First-principles data

We ran r²SCAN on a vacancy–boron defect pair (Vac_Al–B_Al) in AlN (aluminium nitride) (charge -3, C1 symmetry, atom: the defect's B, with 4 N as neighbours) (remark: the structure may be metastable in r2SCAN) and found that its largest principal self-force constant with all other atoms frozen is 24.4 eV/Å², its on-site IFC (intermediate axis, other atoms fixed) is 12.5 eV/Å² and its smallest eigenvalue of the on-site force-constant matrix with all other atoms held fixed is 9.95 eV/Å².
We ran r²SCAN on a zirconium–nitrogen defect pair (Zr_Al–N_O) in alpha-aluminium oxide (space group R-3c) (charge 0, C1 symmetry, atom: the defect's N, with 3 Al and 1 Zr as neighbours) and found that its largest principal self-force constant with all other atoms frozen is 41.8 eV/Å², its on-site IFC (intermediate axis, other atoms fixed) is 28.0 eV/Å² and its smallest eigenvalue of the on-site force-constant matrix with all other atoms held fixed is 14.4 eV/Å².